Simulation summary

Ta2MoGe2Si4 [No. 5], at 12 gigapascals / r²SCAN / maximum distance from Mo to its first-shell neighbors 2.793 Å / relative change in volume ΔV/V0 -5.488 %
CuNbMo14 [No. 65], at 8 gigapascals / r²SCAN / maximum distance from Mo to its first-shell neighbors 3.169 Å / relative change in volume ΔV/V0 -2.882 %
B19 MoRh / r²SCAN / maximum distance from Mo to its first-shell neighbors 2.778 Å
Mo2Co5Rh [No. 38] / PBEsol / maximum distance from Mo to its first-shell neighbors 2.646 Å
Ta5Mo [Cmmm], at 8 GPa / r²SCAN / maximum distance from Mo to its first-shell neighbors 2.807 Å / relative change in volume ΔV/V0 -3.502 %
MoCr2C [No. 63], +1.5% strain applied along the [100] axis / r²SCAN / maximum distance from Mo to its first-shell neighbors 2.974 Å / strain averaged over the two transverse directions -0.496 %
Zr6MoWN12 [No. 8], +1.5% strain applied along the [010] axis / r²SCAN / maximum distance from Mo to its first-shell neighbors 1.884 Å / strain averaged over the two transverse directions -0.322 %
MoIr2Co [No. 40] / r²SCAN / maximum distance from Mo to its first-shell neighbors 2.775 Å
Nb3Mo13 [No. 38], at 5 gigapascals / r²SCAN / maximum distance from Mo to its first-shell neighbors 2.754 Å / relative change in volume ΔV/V0 -1.889 %
Zn2MoO4 [No. 15], +1.2% strain applied along the [010] axis / r²SCAN / maximum distance from Mo to its first-shell neighbors 1.881 Å / strain averaged over the two transverse directions -0.215 %
Mo4W5 [C2/m], -3% biaxial strain in the (001) plane / r²SCAN / maximum distance from Mo to its first-shell neighbors 2.774 Å / lattice strain Δd/d0 of the (001) planes 2.537 %
Y5Mo2O12 [No. 12], -1.5% strain applied along the [100] axis / r²SCAN / maximum distance from Mo to its first-shell neighbors 2.124 Å / strain averaged over the two transverse directions 0.460 %